Computed values

Q: What does r2SCAN give for an In atom (neighbours O at 2.03, 2.08, 2.11 and 2.21 Å; nearest metal Ga at 2.95 Å; 2.33 Å from the defect) at an O vacancy (charge +1; the missing O was bonded to 1 In and 2 Ga; nearest metals Ga at 2.2 Å, In at 2.3 Å, Ga at 2.9 Å, In at 2.9 Å and Zn at 3.6 Å) in amorphous-phase InGaZnO4 (remark: not checked against measurements; a learned potential made the glass; this method's Ga and In couplings were 30 to 70% too small in two measured radicals; the isotropic part lacks core polarization; this form is never the stable one in HSE06)?
A: The A_iso(¹¹⁵In) is 1739 MHz, the weakest principal hyperfine coupling to the indium-115 nucleus is 1671 MHz, the second-strongest principal hyperfine coupling to the indium-115 nucleus is 1684 MHz and the principal ¹¹⁵In hyperfine coupling constant of greatest magnitude is 1861 MHz.